Calculations on Cu3InO6 in Cmmm with DFT (r2SCAN) yield a shear modulus of 75.9 GPa, a Young's modulus E of 201 GPa, a Poisson ratio of 0.32, a theoretical density of 6.43 g cm⁻³, a bulk modulus B of 188 GPa and a universal anisotropy index (5G_V/GR + KV/KR − 6) of 0.66.

Calculations on BaSeO3 (barium selenite) in No. 62 with DFT (r2SCAN) yield a shear modulus of 26.1 GPa, a Young's modulus E of 66.6 GPa, a Poisson ratio of 0.27, a theoretical density of 5.02 g cm⁻³, a bulk modulus B of 48.3 GPa and a universal anisotropy index (5G_V/GR + KV/KR − 6) of 0.36.

With DFT (r2SCAN), we obtain for K2Al2Sb2O7 in No. 164 a shear modulus of 26.8 GPa, a Young's modulus E of 68.5 GPa, a Poisson ratio of 0.28, a theoretical density of 3.64 g cm⁻³, a bulk modulus B of 44.5 GPa and a universal anisotropy index (5G_V/GR + KV/KR − 6) of 2.9.

Calculations on SrPt2Sn2 in No. 11 with DFT (r2SCAN) yield a shear modulus of 23.5 GPa, a Young's modulus E of 65.1 GPa, a Poisson ratio of 0.39, a theoretical density of 10.2 g cm⁻³, a bulk modulus B of 96.3 GPa and a universal anisotropy index (5G_V/GR + KV/KR − 6) of 1.6.

With DFT (r2SCAN), we obtain for Mg2MnRh5B2 in P4/mbm a shear modulus of 88.2 GPa, a Young's modulus E of 228 GPa, a Poisson ratio of 0.29, a theoretical density of 8.28 g cm⁻³, a bulk modulus B of 180 GPa and a universal anisotropy index (5G_V/GR + KV/KR − 6) of 0.21.

With DFT (r2SCAN), we obtain for YNbRu2 in No. 225 a shear modulus of 67.7 GPa, a Young's modulus E of 181 GPa, a Poisson ratio of 0.33, a theoretical density of 9.19 g cm⁻³, a bulk modulus B of 180 GPa and a universal anisotropy index (5G_V/GR + KV/KR − 6) of 0.92.

With r²SCAN+rVV10, we obtain for BaIn2Sb2 in P63/mmc a shear modulus of 23.1 GPa, a Young's modulus E of 58.2 GPa, a Poisson ratio of 0.26, a theoretical density of 5.74 g cm⁻³, a bulk modulus B of 40.2 GPa and a universal anisotropy index (5G_V/GR + KV/KR − 6) of 0.01.

With DFT (r2SCAN), we obtain for Ca6AgGa in I4/mmm a shear modulus of 15.7 GPa, a Young's modulus E of 38.9 GPa, a Poisson ratio of 0.24, a theoretical density of 2.59 g cm⁻³, a bulk modulus B of 24.9 GPa and a universal anisotropy index (5G_V/GR + KV/KR − 6) of 0.31.

With DFT (r2SCAN), we obtain for Mg2Pt3Al2 in No. 166 a shear modulus of 71.1 GPa, a Young's modulus E of 181 GPa, a Poisson ratio of 0.27, a theoretical density of 9.99 g cm⁻³, a bulk modulus B of 130 GPa and a universal anisotropy index (5G_V/GR + KV/KR − 6) of 0.11.

Calculations on LaTeS in No. 129 with r²SCAN+rVV10 yield a shear modulus of 32.8 GPa, a Young's modulus E of 84.8 GPa, a Poisson ratio of 0.29, a theoretical density of 6.12 g cm⁻³, a bulk modulus B of 68.1 GPa and a universal anisotropy index (5G_V/GR + KV/KR − 6) of 0.30.

Calculations on PdCu2Sn4 in R-3m with DFT (r2SCAN) yield a shear modulus of 31.6 GPa, a Young's modulus E of 84.6 GPa, a Poisson ratio of 0.34, a theoretical density of 8.24 g cm⁻³, a bulk modulus B of 86.7 GPa and a universal anisotropy index (5G_V/GR + KV/KR − 6) of 0.32.

With DFT (r2SCAN), we obtain for Y2ZrIr3 in No. 194 a shear modulus of 46.8 GPa, a Young's modulus E of 128 GPa, a Poisson ratio of 0.37, a theoretical density of 12 g cm⁻³, a bulk modulus B of 161 GPa and a universal anisotropy index (5G_V/GR + KV/KR − 6) of 3.0.

Calculations on Mg6IrBi2 in No. 189 with DFT (r2SCAN) yield a shear modulus of 9.1 GPa, a Young's modulus E of 25.8 GPa, a Poisson ratio of 0.41, a theoretical density of 6.11 g cm⁻³, a bulk modulus B of 49.0 GPa and a universal anisotropy index (5G_V/GR + KV/KR − 6) of 4.5.

With DFT (r2SCAN), we obtain for Ca2MgPt2Al3 in No. 8 a shear modulus of 36.9 GPa, a Young's modulus E of 92.5 GPa, a Poisson ratio of 0.25, a theoretical density of 5.81 g cm⁻³, a bulk modulus B of 58.9 GPa and a universal anisotropy index (5G_V/GR + KV/KR − 6) of 0.76.

Calculations on SrMnOS in No. 36 with DFT (r2SCAN) yield a shear modulus of 29.6 GPa, a Young's modulus E of 77.0 GPa, a Poisson ratio of 0.30, a theoretical density of 3.93 g cm⁻³, a bulk modulus B of 64.3 GPa and a universal anisotropy index (5G_V/GR + KV/KR − 6) of 0.70.

Calculations on Ti3Co2Au in P4/mmm with DFT (r2SCAN) yield a shear modulus of 62.1 GPa, a Young's modulus E of 164 GPa, a Poisson ratio of 0.32, a theoretical density of 8.74 g cm⁻³, a bulk modulus B of 154 GPa and a universal anisotropy index (5G_V/GR + KV/KR − 6) of 0.55.

Calculations on CaGaAl in No. 62 with DFT (r2SCAN) yield a shear modulus of 38.1 GPa, a Young's modulus E of 93.5 GPa, a Poisson ratio of 0.23, a theoretical density of 3.53 g cm⁻³, a bulk modulus B of 56.6 GPa and a universal anisotropy index (5G_V/GR + KV/KR − 6) of 0.55.

With r²SCAN+U+rVV10, we obtain for MoN2F4 in P-1 a shear modulus of 9.2 GPa, a Young's modulus E of 23.6 GPa, a Poisson ratio of 0.28, a theoretical density of 3.03 g cm⁻³, a bulk modulus B of 11.4 GPa and a universal anisotropy index (5G_V/GR + KV/KR − 6) of 13.

Calculations on MgHfAu4 in No. 12 with DFT (r2SCAN) yield a shear modulus of 46.9 GPa, a Young's modulus E of 126 GPa, a Poisson ratio of 0.34, a theoretical density of 15.3 g cm⁻³, a bulk modulus B of 132 GPa and a universal anisotropy index (5G_V/GR + KV/KR − 6) of 1.9.

With DFT (r2SCAN), we obtain for Ta2Cr3Fe in No. 166 a shear modulus of 88.8 GPa, a Young's modulus E of 236 GPa, a Poisson ratio of 0.33, a theoretical density of 11.7 g cm⁻³, a bulk modulus B of 232 GPa and a universal anisotropy index (5G_V/GR + KV/KR − 6) of 0.16.

Calculations on Mg3Ga4Al in No. 51 with DFT (r2SCAN) yield a shear modulus of 15.7 GPa, a Young's modulus E of 43.1 GPa, a Poisson ratio of 0.37, a theoretical density of 4.35 g cm⁻³, a bulk modulus B of 56.5 GPa and a universal anisotropy index (5G_V/GR + KV/KR − 6) of 0.14.

Calculations on MnCo3Si4 in R3 with DFT (r2SCAN) yield a shear modulus of 140 GPa, a Young's modulus E of 349 GPa, a Poisson ratio of 0.25, a theoretical density of 6.61 g cm⁻³, a bulk modulus B of 229 GPa and a universal anisotropy index (5G_V/GR + KV/KR − 6) of 0.03.

With DFT (r2SCAN), we obtain for YCuGa2 in No. 65 a shear modulus of 53.6 GPa, a Young's modulus E of 135 GPa, a Poisson ratio of 0.26, a theoretical density of 6.63 g cm⁻³, a bulk modulus B of 94.0 GPa and a universal anisotropy index (5G_V/GR + KV/KR − 6) of 0.45.

With DFT (r2SCAN), we obtain for Ca2Cu2HfS5 in No. 12 a shear modulus of 32.7 GPa, a Young's modulus E of 84.0 GPa, a Poisson ratio of 0.28, a theoretical density of 4.70 g cm⁻³, a bulk modulus B of 62.1 GPa and a universal anisotropy index (5G_V/GR + KV/KR − 6) of 0.98.